Simulation summary

W3MoO12 (Pm) was studied in HSE06 (remark: doubtful: two programs disagree under PBEsol), where its calculated band gap equals 2.60 eV.
NiHf4 (I4/m) (at a pressure of 6 GPa) was studied in HSE06, where its calculated band gap equals 0.00 eV.
ZnCaAsN (P4/nmm) (lattice fixed to that of CaNiAsN) was studied in r²SCAN+SOC, where its calculated band gap equals 0.00 eV.
Within HISS, Zn4CaSe5 (I-4m2) is found to have a calculated band gap of 2.78 eV.